DFT results

Ag2Ga2TeSe3 in C2 was studied in r2SCAN+rVV10, where its r2SCAN phonon thermal conductivity in the a direction at 300 K from Boltzmann transport theory equals 0.62 W/m·K, its lattice thermal conductivity along the b axis at 300 K (BTE, r2SCAN) equals 0.61 W/m·K, its lattice thermal conductivity κL in the c direction at 300 K from the phonon BTE with the r2SCAN functional equals 0.71 W/m·K, its κ-weighted median phonon MFP (r2SCAN, BTE, 300 K) equals 4.4 nm, its r2SCAN-BTE orientationally averaged lattice thermal conductivity at 300 K in the isotopically pure limit equals 0.65 W/m·K and its four-phonon contribution to the total scattering rate of heat-carrying phonons at 300 K (BTE, r2SCAN) equals 28.0 %.
the PtMgSm₂O₆(111) surface in P2₁/c, #14 was studied in r²SCAN (remark: 4f levels left out), where its ionisation energy equals 5.27 eV.
Ti₃CN₂ in C2/m, #12 was studied in r²SCAN, where its V/N equals 9.7 Å^3/atom.
Within r²SCAN, the OsPrBa₂O₆(111) surface in C2/m, #12 is found to have a surface energy γ of 1.15 J/m².
Within phonons alone in PBEsol, with the spins held in order, at 300 K, Fe5B3 in I4/mcm is found to have an electron mean free path due to electron-phonon scattering at 300 K of 3.0 nm and a resistivity due to electron-phonon scattering at 300 K of 45.06 uOhm cm.
Within r2SCAN+U, CrZnP₂O₇ in P2₁/c, #14 is found to have a ΔEf of -2.29 eV/atom.
Cd₂RhTh in Fm3̄m, #225 was studied in r²SCAN, where its V/N equals 21.8 Å^3/atom.
Within r²SCAN, the (102) surface of UIr2Ge2 in P4/nmm is found to have a surface energy γ of 1.38 J/m².
Within HSE06+D3, ZnAlSbSe in R3m is found to have a theoretical band gap of 1.02 eV.
Sr₅P₈ in C2/m, #12 was studied in r²SCAN, where its net magnetization equals 0.00 μB/atom.
ScPtZn in Cmcm was studied in r²SCAN, where its V/N equals 17.1 Å^3/atom.
calcium metatantalate in Pnma, #62 was studied in r²SCAN, where its bulk modulus B equals 141 GPa.
Within GGA-PBEsol, the NiLaSi₂(110) surface in Cmcm, #63 (without spin polarization) is found to have a surface energy γ of 1.48 J/m².
Pd4Zn3 in R-3 was studied in r²SCAN, where its V/N equals 14.1 Å^3/atom.
Within r²SCAN, Ir₃Ti₄ in P1̄, #2 is found to have a rigidity modulus of 83 GPa and a Young modulus of 222 GPa.
the ordered Mg₀.₇₅Cd₀.₂₅O(100) surface in Pmn2₁, #31 was studied in r2SCAN+rVV10, where its surface energy γ equals 1.52 J/m².
Within HSE, SrTeO4 in Pbcn is found to have a theoretical smallest direct gap of 4.39 eV.
Within r2SCAN with the coupling to phonons, AlZr₄N₂ in Cmcm, #63 is found to have an electronic specific heat coefficient γ calculated with r2SCAN of 8.38 mJ/(mol K²).
Within r²SCAN, CrHfSi in Pnma, #62 is found to have a bulk modulus B of 134 GPa.
Within HSE, AlZnAsSe in Cc, #9 is found to have a theoretical band gap of 2.54 eV.
Within Boltzmann equation in the hybrid HSE06, ordered Mg₀.₆Hg₀.₄Se in Imm2, #44 (temperature: 300) is found to have a max-to-min anisotropy ratio of the phonon thermal conductivity at 300 K from HSE06 BTE calculations of 1.90, an average phonon linewidth-to-frequency ratio at 300 K from the Boltzmann transport equation with HSE06 of 2.80 % and a HSE06 BTE fraction of phonon thermal conductivity arising from intermode tunneling at 300 K of 7.00 %.
AgIn5S8 in F-43m was studied in HSE, where its ΔEf equals -0.65 eV/atom.
Ca2Sb2O7 in Imma was studied in r2SCAN+U, from the elastic constants, where its polycrystalline longitudinal sound velocity equals 7.42 km s⁻¹, its S-wave velocity VS of the polycrystalline aggregate equals 4.32 km s⁻¹ and its Debye temperature θD calculated from elastic constants equals 610 K.
Within r²SCAN, lithium dichromate in C2/c, #15 is found to have a bulk modulus B of 36 GPa.
NiAsO₃ in P1̄, #2 (temperature: 300) was studied in r2SCAN+U, where its r2SCAN+U BTE 4ph share of heat-carrying phonon scattering at T = 300 K equals 5.1 % and its thermal-conductivity-weighted median phonon mean free path Λ50 at 300 K (Boltzmann transport, r2SCAN with Hubbard U) equals 38.3 nm.
Within r²SCAN, the A15 SnZr₃(100) surface in Pm3̄n, #223 is found to have a workfunction of 3.59 eV.
CaCuAs in P63/mmc was studied in r²SCAN, where its theoretical band gap equals 0.12 eV.
RhSbSe in P2₁3, #198 was studied in TASK, where its theoretical difference between the minimum direct gap and the fundamental gap with the TASK functional equals 0.36 eV.
Within AMSET without the carriers' screening of phonons (r2SCAN's bands fitted to HSE06's, with spin-orbit coupling), ScSbS3 in Pnma (temperature: 900, bands: hse06, carriers: holes, doping: 19) is found to have an AMSET thermopower at 900 K for 10¹⁹ cm⁻³ hole doping of 505 μV K⁻¹, an AMSET power factor S²σ at optimal hole doping at 900 K of 3.7 μW/(cm K²), an AMSET best-axis power factor S²σ at optimal hole doping at 900 K of 9.4 μW/(cm K²), a p-type power factor anisotropy at 900 K (AMSET, best-axis peak over worst-axis value at the same doping) of 12.4 and a p-type zT_max at 900 K for an assumed κ_lat of 0.28.
Ti2ReHg in P4/mmm was studied in r2SCAN+rVV10, where its ΔEf equals -0.34 eV/atom.
Within r²SCAN, GaCuTeSe in I2₁2₁2₁, #24 is found to have a rigidity modulus of 30 GPa and a Young modulus of 76 GPa.
β-aluminum titanate in Cmcm, #63 was studied in r2SCANh, where its electronic dielectric constant equals 3.68, its lowest zone-centre optical mode frequency equals 167 cm⁻¹ and its maximum zone-center phonon frequency with LO-TO splitting equals 976 cm⁻¹.